First-principles data

YAu2Bi (Fm-3m, #225) / r²SCAN / plasma frequency 5.04 eV / rms Fermi velocity 8.97 ×10⁵ m/s / resistivity times mean free path 18.4 ×10⁻¹⁶ Ω m²
Na4HgPt3O8 (C2/m, #12) / r²SCAN / electrons per atom (filled shells, Hg 5d) 9.9 / band centre from the valence band top (filled shells, Hg 5d) -6.25 eV / electrons per atom (filled shells, Pt 5d) 7.9 / band centre from the valence band top (filled shells, Pt 5d) -3.30 eV / electrons per atom (filled shells, O 2p) 5.0 / band centre from the valence band top (filled shells, O 2p) -3.85 eV
TiMoB (Cmcm, #63) / r²SCAN / absorption of a small sphere in water (400 to 700 nm) 11 μm²/μm³ / absorption of a small sphere in water (700 to 1350 nm) 4.1 μm²/μm³
Na2MgThS4 (P2/m, #10) / r²SCAN / volume 23 Å³ per atom